Calculated properties

Task: estimate the transition-state theory on r2SCAN+rVV10 result for the reaction F* + H* → HF(g) (recombinative desorption) at the two atoms of one dimer (Ge-F and Ge-H) on otherwise Cl-terminated Si(001)-(2×1) (2.36 nm² cell) (remark: this method missed its lab check on barriers).
Answer: barrier-crossing rate constant at 400 °C expressed as log10(k/s⁻¹) 0.6, barrier-crossing rate constant at 600 °C expressed as log10(k/s⁻¹) 3.5, barrier-crossing rate constant at 800 °C expressed as log10(k/s⁻¹) 5.4 and barrier-crossing rate constant at 1000 °C expressed as log10(k/s⁻¹) 6.6

Q: What does transition-state theory on rev-vdW-DF2//r2SCAN+rVV10 give for the reaction O-H* + BCl3 → O-BCl2* + HCl (first ligand exchange) on (-111) surface of monoclinic HfO2, hydroxylated with 2.3 terminal and 2.3 bridging OH plus 2.3 H2O per nm² (1.31 nm² cell) (remark: r2SCAN+rVV10 missed its lab check on barriers; a lower path may exist; other bonds change too)?
A: The base-10 log of the elementary-step rate constant, in s⁻¹, from the adsorbed initial state at 100 °C is -1.2, the base-10 log of the elementary-step rate constant, in s⁻¹, from the adsorbed initial state at 200 °C is 1.9, the base-10 log of the elementary-step rate constant, in s⁻¹, from the adsorbed initial state at 300 °C is 4.0 and the base-10 log of the elementary-step rate constant, in s⁻¹, from the adsorbed initial state at 400 °C is 5.4.

Task: estimate the transition-state theory on HSE06-D3(BJ)//r2SCAN+rVV10 result for the reaction Te (adatom) + As (top layer) → Te (top layer) + As (adatom) (an adatom's exchange into the top layer) on adsorbate-free AlAs(110) (1.36 nm² cell) (remark: not checked against measurements).
Answer: decadic logarithm of the kinetic constant for passing over the barrier, k in s⁻¹, at 400 °C 6.7, decadic logarithm of the kinetic constant for passing over the barrier, k in s⁻¹, at 550 °C 7.8 and decadic logarithm of the kinetic constant for passing over the barrier, k in s⁻¹, at 700 °C 8.5

Task: estimate the transition-state theory on r2SCAN+rVV10 result for the reaction Ga-O-H* + SiMe3(NMe2) → Ga-O-SiMe3* + HNMe2 (next cycle's ligand exchange; following O-H* + GaMe3 → O-GaMe2* + CH4 and then O-GaMe2* + H2O → O-GaMe(OH)* + CH4 and then O-GaMe(OH)* + H2O → O-Ga(OH)2* + CH4; the grafted Ga is bonded to one O and one OH of the surface) on hydroxylated α-cristobalite SiO2(101) (single silanols, 4.9 OH/nm²) (1.63 nm² cell) (remark: this method missed its lab check on barriers; a higher saddle may lie on the way; the barrier may be largely the molecule's release from another site; the starting surface has a lower form).
Answer: base-10 log of the elementary-step rate constant, in s⁻¹, from the adsorbed initial state at 100 °C -5.0, base-10 log of the elementary-step rate constant, in s⁻¹, from the adsorbed initial state at 200 °C -1.5, base-10 log of the elementary-step rate constant, in s⁻¹, from the adsorbed initial state at 300 °C 0.8 and base-10 log of the elementary-step rate constant, in s⁻¹, from the adsorbed initial state at 400 °C 2.4

Task: estimate the transition-state theory on RPBE//r2SCAN+rVV10 result for the etch step (*Si)2(*SiF)SiF → the surface without it + SiF2(g) (SiF2 leaving, with its neighbour's F; biaxially strained by +2%) on Si(100)(2×1) with two F atoms per dimer (one on each Si) (1.23 nm² cell) (remark: r2SCAN+rVV10 missed its lab check on barriers; for the first to leave a perfect terrace).
Answer: lg(k/s⁻¹) for surmounting the energy barrier at 25 °C -57.6, lg(k/s⁻¹) for surmounting the energy barrier at 250 °C -26.0 and lg(k/s⁻¹) for surmounting the energy barrier at 600 °C -9.2

Task: estimate the transition-state theory on HSE06-D3(BJ)//r2SCAN+rVV10 result for the reaction N-Ti(NH2)2(NMe2)* + NH3 → N-Ti(NH2)3* + HNMe2 (co-reactant's ligand exchange; following N-H* + Ti(NMe2)4 → N-Ti(NMe2)3* + HNMe2 and then N-Ti(NMe2)3* + NH3 → N-Ti(NH2)(NMe2)2* + HNMe2 and then N-Ti(NH2)(NMe2)2* + NH3 → N-Ti(NH2)2(NMe2)* + HNMe2; the grafted Ti is bonded to one NH of the surface) on β-Si3N4(0001) with 6.0 NH2 and 6.0 NH per nm² (1.50 nm² cell) (remark: r2SCAN+rVV10 missed its lab check on barriers).
Answer: base-10 log of the elementary-step rate constant, in s⁻¹, from the adsorbed initial state at 300 °C 5.5 and base-10 log of the elementary-step rate constant, in s⁻¹, from the adsorbed initial state at 400 °C 6.6

Q: What does transition-state theory on HSE06-D3(BJ)//r2SCAN+rVV10 give for the reaction C2H5* + H* → C2H6(g) (recombinative desorption) at two bonded surface atoms (In-C2H5 and P-H) on InP (110) surface, otherwise clean (1.47 nm² cell) (remark: r2SCAN+rVV10 missed its lab check on barriers; a higher saddle may lie on the way)?
A: The decadic logarithm of the kinetic constant for passing over the barrier, k in s⁻¹, at 400 °C is 0.2, the decadic logarithm of the kinetic constant for passing over the barrier, k in s⁻¹, at 550 °C is 2.5 and the decadic logarithm of the kinetic constant for passing over the barrier, k in s⁻¹, at 700 °C is 4.2.

Q: What does transition-state theory on rev-vdW-DF2//r2SCAN+rVV10 give for the reaction AsH2C(CH3)3(g) → AsHC(CH3)3* + H* (dissociative adsorption; AsHC(CH3)3 goes to the Ge rest atom and H to the Ge adatom) at an adatom and the nearest rest atom (bare Ge and bare Ge) on clean germanium (111) surface with a 2×2 array of adatoms (1.66 nm² cell) (remark: r2SCAN+rVV10 missed its lab check on barriers)?
A: The log10[k(300 °C)/s⁻¹], starting from the adsorbed state is 11.9, the log10[k(400 °C)/s⁻¹], starting from the adsorbed state is 12.0 and the log10[k(500 °C)/s⁻¹], starting from the adsorbed state is 12.0.

Task: estimate the transition-state theory on rev-vdW-DF2//r2SCAN+rVV10 result for the reaction N2H4 → NHNH2* + H* (dissociative adsorption) on pristine Cu(100) surface (1.01 nm² cell) (remark: r2SCAN+rVV10 missed its lab check on barriers).
Answer: log10[k(400 °C)/s⁻¹], starting from the adsorbed state 6.4

Task: estimate the transition-state theory on r2SCAN+rVV10 result for the reaction O-H* + GaMe3 → O-GaMe2* + CH4 (first ligand exchange) on hydroxylated α-Al2O3(0001) (5.1 terminal OH nm⁻², 5.1 bridging OH nm⁻²) (1.37 nm² cell) (remark: this method missed its lab check on barriers).
Answer: base-10 log of the elementary-step rate constant, in s⁻¹, from the adsorbed initial state at 300 °C 6.6 and base-10 log of the elementary-step rate constant, in s⁻¹, from the adsorbed initial state at 400 °C 7.4

Q: What does transition-state theory on rev-vdW-DF2//r2SCAN+rVV10 give for the reaction O-H* + O-GaEt2* → (O)2GaEt* + C2H6 (later ligand exchange; following O-H* + GaEt3 → O-GaEt2* + C2H6; the grafted Ga is bonded to two O of the surface) on a-InGaZnO4 with 6.9 OH/nm² (1.16 nm² cell) (remark: r2SCAN+rVV10 missed its lab check on barriers; a higher saddle may lie on the way; a lower path may exist; one patch of a glass that a learned potential made)?
A: The decadic logarithm of the kinetic constant for passing over the barrier, k in s⁻¹, at 100 °C is -8.1, the decadic logarithm of the kinetic constant for passing over the barrier, k in s⁻¹, at 200 °C is -3.9, the decadic logarithm of the kinetic constant for passing over the barrier, k in s⁻¹, at 300 °C is -1.1 and the decadic logarithm of the kinetic constant for passing over the barrier, k in s⁻¹, at 400 °C is 0.8.

Task: estimate the transition-state theory on HSE06-D3(BJ)//r2SCAN+rVV10 result for the ligand transfer F* + SiHCl(CH3)2 → H* + SiFCl(CH3)2, which hands H to a top In atom (originally bonded to 3 O and 3 F) on fluorinated In2O3(111) surface of the bixbyite phase at a F coverage of 3.4 nm⁻² (1.78 nm² cell) (remark: r2SCAN+rVV10 missed its lab check on barriers; the reagent may bind far more strongly at the surface's O).
Answer: log10 of the kinetic constant in s⁻¹ for the adsorbed molecule passing over the barrier at 150 °C 2.1, log10 of the kinetic constant in s⁻¹ for the adsorbed molecule passing over the barrier at 250 °C 4.0 and log10 of the kinetic constant in s⁻¹ for the adsorbed molecule passing over the barrier at 350 °C 5.4

Q: What does transition-state theory on RPBE//r2SCAN+rVV10 give for the reaction ZrCl4 → ZrCl3* + Cl* (dissociative adsorption) on bare anatase TiO2(101) (1.16 nm² cell) (remark: r2SCAN+rVV10 missed its lab check on barriers; a higher saddle may lie on the way)?
A: The base-10 log of the elementary-step rate constant, in s⁻¹, from the adsorbed initial state at 100 °C is 9.2, the base-10 log of the elementary-step rate constant, in s⁻¹, from the adsorbed initial state at 200 °C is 10.2 and the base-10 log of the elementary-step rate constant, in s⁻¹, from the adsorbed initial state at 300 °C is 10.8.

Q: What does transition-state theory on ωB97M-V//r2SCAN+rVV10 give for the reaction Ga(CH3)2* + H* → GaCH3* + CH4(g) (elimination from an adsorbed fragment; the group's CH3 leaves with the other site's H) at two bonded surface atoms (Al-H and N-Ga(CH3)2) on AlN (10-10) surface, otherwise clean (1.23 nm² cell) (remark: not checked against measurements; the forward barrier counts from a state in which a bond has already changed; the surface rearranged as it relaxed)?
A: The log10 of the rate constant in s⁻¹ from an intermediate at 1100 °C is 6.9, the log10 of the rate constant in s⁻¹ from an intermediate at 1350 °C is 7.9 and the log10 of the rate constant in s⁻¹ from an intermediate at 1600 °C is 8.7.

Task: estimate the transition-state theory on r2SCAN+rVV10 result for the ligand transfer F* + AlCl(CH3)2 → CH3* + AlFCl(CH3), which hands CH3 to a top Sr atom (originally bonded to 7 F) on (111) SrF2 (1.29 nm² cell) (remark: this method missed its lab check on barriers; a higher saddle may lie on the way; the products lie above the transition state).
Answer: log10 of the kinetic constant in s⁻¹ for the adsorbed molecule passing over the barrier at 150 °C -16.5, log10 of the kinetic constant in s⁻¹ for the adsorbed molecule passing over the barrier at 250 °C -10.9 and log10 of the kinetic constant in s⁻¹ for the adsorbed molecule passing over the barrier at 350 °C -7.1

Q: What does transition-state theory on HSE06-D3(BJ)//r2SCAN+rVV10 give for the reaction CH3* + H* → CH4(g) (recombinative desorption) at two bonded surface atoms (Ga-CH3 and Sb-H) on otherwise clean GaSb(110) (1.58 nm² cell) (remark: r2SCAN+rVV10 missed its lab check on barriers)?
A: The decadic logarithm of the kinetic constant for passing over the barrier, k in s⁻¹, at 400 °C is 2.4, the decadic logarithm of the kinetic constant for passing over the barrier, k in s⁻¹, at 550 °C is 4.3 and the decadic logarithm of the kinetic constant for passing over the barrier, k in s⁻¹, at 700 °C is 5.6.

Q: What does transition-state theory on r2SCAN+rVV10 give for the reaction O-H* + O-La(OH)2* → (O)2La(OH)* + H2O (condensation; following O-H* + LaCp3 → O-La(C5H5)2* + CpH and then O-La(C5H5)2* + H2O → O-La(C5H5)(OH)* + CpH and then O-La(C5H5)(OH)* + H2O → O-La(OH)2* + CpH; the grafted La is bonded to one O and two OH of the surface) on hydroxylated hexagonal-phase La2O3 (0001) (OH coverage = 10.0 nm⁻²) (1.20 nm² cell) (remark: not checked against measurements; the products lie above the transition state)?
A: The decadic logarithm of the kinetic constant for passing over the barrier, k in s⁻¹, at 100 °C is 3.7, the decadic logarithm of the kinetic constant for passing over the barrier, k in s⁻¹, at 200 °C is 5.3, the decadic logarithm of the kinetic constant for passing over the barrier, k in s⁻¹, at 300 °C is 6.3 and the decadic logarithm of the kinetic constant for passing over the barrier, k in s⁻¹, at 400 °C is 7.0.

Task: estimate the transition-state theory on HSE06-D3(BJ)//r2SCAN+rVV10 result for the reaction AsH2C(CH3)3(g) + CH3* → AsHC(CH3)3* + CH4(g) (exchange with a surface group; the molecule's H atom bonds to the surface group's C atom, and the rest of the molecule stays on the surface) at a surface Ga atom at the trench's edge on otherwise clean GaAs(001)-β2(2×4) (a neighbouring As bears H, 2.55 nm² cell) (remark: not checked against measurements).
Answer: log10[k(400 °C)/s⁻¹], starting from the adsorbed state 1.0, log10[k(550 °C)/s⁻¹], starting from the adsorbed state 3.1 and log10[k(700 °C)/s⁻¹], starting from the adsorbed state 4.5

Q: What does transition-state theory on rev-vdW-DF2//r2SCAN+rVV10 give for the ligand transfer F* + AlCl(CH3)2 → Cl* + AlF(CH3)2, which hands Cl to a top Hf atom (originally bonded to 6 F; already with 1 Cl in place of as many F) on (100) HfF4 (1.52 nm² cell) (remark: r2SCAN+rVV10 missed its lab check on barriers; a higher saddle may lie on the way; a lower path may exist; the products lie above the transition state; the saddle may be that of another motion)?
A: The log10 of the kinetic constant in s⁻¹ for the adsorbed molecule passing over the barrier at 150 °C is 4.7, the log10 of the kinetic constant in s⁻¹ for the adsorbed molecule passing over the barrier at 250 °C is 6.4 and the log10 of the kinetic constant in s⁻¹ for the adsorbed molecule passing over the barrier at 350 °C is 7.5.